Computed values

With MACE-MPA-0+D3(BJ) (machine-learned potential), we obtain for the neutral Al_Sb defect in In2Al2As3Sb (R3m) (32-atom cell, μi = μi(pure element)) a formation energy of 1.06 eV.